{"compound": "Mg2 Rh3 Zr3", "space_group": "P6_3/mcm", "method": "DFT (r2SCAN)", "⟨q_Bader⟩(Mg) [e]": 1.54, "⟨q_Bader⟩(Zr) [e]": 1.34, "⟨q_Bader⟩(Rh) [e]": -2.36}